Formula  System  Method  Remark  Result
bare, unpassivated (10-10) AlN  surface Al atom (bonded to 3 N, and to F of the adsorbate; 0.8 Å below the adsorbate-free surface's top heavy atom; one of 3 alike) beside reacted F2 (split into 2 × F (on Al)), surface coverage 1.08 nm⁻²  r²SCAN ΔSCF on r²SCAN+rVV10 geometries  its lab check passed, but had no case like this; its calibration, in a metal, may not carry over; other products may be lower  binding energy Eb of the aluminum 2p3/2 level with respect to the vacuum level of the surface without adsorbates (calibrated to one measured line) 78.17 eV
bare Al(111)  surface Al atom (bonded to 8 Al, and to Co of the adsorbate; 0.1 Å below the adsorbate-free surface's top heavy atom; one of 2 alike) beside the adsorbed product of the step CoCp2 → Co(C5H5)* + C5H5*, coverage 0.91 per nm²  RPBE ΔSCF on r²SCAN+rVV10 geometries  its lab check passed, but had no case like this; the product may have lower forms  Al 2p3/2 BE (vs. EF, one-point calibration to experiment) 72.33 eV; Al 2p3/2 BE shift from the substrate signal -0.31 eV